{"formula": "gas-phase addition Mo((CH3)3CN)2Cl2 + H2O → Mo((CH3)3CNH)((CH3)3CN)(OH)Cl2", "xc": "PW6B95-D3(BJ)//ωB97X-D3(BJ)", "remark": "not checked against measurements", "reaction enthalpy ΔH_r (298 K) [kJ mol⁻¹]": -40.4}
{"formula": "gas-phase oxidative addition of CH3CH2I to IrCl(CO)2 to form Ir(C2H5)ClI(CO)2", "xc": "PBE0-D3(BJ)//ωB97X-D3(BJ)", "remark": "the same calculation in ωB97M-V missed its lab check on transition metals' reaction enthalpies", "reaction enthalpy ΔH_r (298 K) [kJ mol⁻¹]": -120.1}
{"formula": "protolytic elimination of CH4 from Ta(CH3)Cl2F2 + HF to form TaCl2F3 in the gas phase", "xc": "r²SCAN-D4//ωB97X-D3(BJ)", "remark": "the same calculation in ωB97M-V missed its lab check on transition metals' reaction enthalpies", "reaction enthalpy ΔH_r (298 K) [kJ mol⁻¹]": -171.3}
{"formula": "gas-phase oxidative addition Rh(C2H4)Cp + HF → RhH(C2H4)CpF", "xc": "ωB97M-V//ωB97X-D3(BJ)", "remark": "this method missed its lab check on transition metals' reaction enthalpies", "reaction enthalpy ΔH_r (298 K) [kJ mol⁻¹]": -48.9, "Gibbs free energy of the products relative to the reactants at 100 °C and 1 bar [kJ mol⁻¹]": 4.1, "Gibbs free energy of the products relative to the reactants at 200 °C and 1 bar [kJ mol⁻¹]": 18.4, "Gibbs free energy of the products relative to the reactants at 300 °C and 1 bar [kJ mol⁻¹]": 32.8, "Gibbs free energy of the products relative to the reactants at 400 °C and 1 bar [kJ mol⁻¹]": 47.1}